First-principles data

Crystal	Space group	Case	Theory	Result
TaTe4	P4/mcc	(100) surface, 13.2 Å film	DFT (PBE)	electron work function 4.82 eV
Sc$_{2}$InN$_{3}$	Immm	carbon dopant on a nitrogen site (C$_{\mathrm{N}}$) (site 1 of 2), biaxial ε$_{∥}$ = +2.4% in (001) ({110} in cubic indices), 1/15 substitution	MACE-MPA-0 (machine-learned potential)	substitution energy 2.81 eV
Ba2CaOsO6	Fm-3m	(110) surface, 9.0 Å film	DFT (PBE)	surface formation energy 0.88 J/m2
Mg4ZnO5	C2/m	-	MACE-MPA-0+D3(BJ) (machine-learned potential)	modulus of rigidity (Hill average) 109.2 GPa; E$_{VRH}$ 267.4 GPa; polycrystalline Poisson's ratio ν (Hill average) 0.225; longitudinal wave speed c$_{L}$ in a polycrystal 8.488 km/s; polycrystalline shear wave velocity 5.058 km/s; elastic-constant Debye temperature T$_{D}$ 788.8 K